Calculated properties

formula & symmetry & system & theory & remark & result \\
\hline
Hf-Zn-Ga compound HfZnGa & #189 & - & PET-OMat-S (machine-learned potential) & - & atomic volume 17.2 Å³/atom \\
L12 MnNi3 & - & (1 1 1) face, 8.1 Å thick film & DFT (PBEsol) & - & mean nearest-neighbour (NN) spacing 2.451 Å; z_max − z_min of the slab's atomic positions 6.187 Å; shortest interatomic distance 2.446 Å \\
KLaHf2O6 (potassium lanthanum hafnium oxide) & #121 & (1 0 0) face, 5.7 Å thick film & r2SCAN meta-GGA & - & ionization potential (IP) 5.47 eV \\
zirconium monogermanide & #62 & (1 0 0) face, 14.0 Å thick film & DFT (PBEsol) & - & γ_surf 2.29 J/m^2 \\
Zn2CdGa2GeO8 & Cm & - & DFT (PBE) & - & mixing energy relative to Cd3Ga2GeO8 and Zn3Ga2GeO8 in the Cm structure 19.58 meV per atom \\
Nb-W compound NbW2 & #139 & neutral interstitial H, (001)-oriented, in-plane biaxial strain of -1.6%, supercell size 27 atoms & DFT (PBE) & - & maximum atomic displacement in the host lattice 0.073 Å \\
CuS3Sc3Te2 & #189 & - & DFT (PBE) & - & crystal density 3.054 g cm⁻³; mean nearest-neighbour (NN) spacing 2.423 Å; unit cell dimension a 9.106 Å; c 4.162 Å; average distance from Te to its 3 nearest neighbors 2.852 Å \\
gallium bismuthide & #129 & (1 0 0) face, 7.0 Å thick film & MS2 & doubtful: it includes the strain energy of another functional's geometry & γ_surf 0.57 J/m^2 \\
Al2Ga2O8Si & #12 & neutral interstitial Li, pure-element reservoirs, 39-atom supercell & DFT (PBEsol) & - & E_f 0.54 eV \\
Pt-Ag-Mg-Pb compound Pt4Ag4MgPb3 & #25 & - & DFT-LDA & - & calculated bandgap energy 0.00 eV \\
cobalt aluminide & #166 & (10-10) face, 5.4 Å thick film & DFT (PBE) & - & total magnetic moment per atom 0.41 μ_B/atom \\
Sn4SSe2Te & Pm & - & rev-vdW-DF2 & - & unit cell dimension a 4.574 Å; lattice constant b 4.219 Å; c 11.67 Å; crystal density 5.845 g cm⁻³; mean nearest-neighbour (NN) spacing 2.771 Å; β angle of the conventional unit cell 90.05 ° \\
CsRbO2 & Imm2 & (100) surface, 8.4 Å film & DFT (PBEsol) & - & ionization potential (IP) 1.96 eV \\
La2MnFeSi2 & P-4m2 & - & DFT (PBE) & - & total magnetic moment per atom 0.34 μ_B/atom \\
Mn-Fe-Ni compound Mn2FeNi & #123 & - & MACE-MPA-0 (machine-learned potential) & - & atomic volume 12.1 Å³/atom \\
AlIn2GaTeSe3 & Cm & - & r²SCAN+rVV10 & doubtful: it includes the strain energy of another functional's geometry & mixing energy relative to In3GaTeSe3 and Al3GaTeSe3 in the Cm structure 11.34 meV per atom \\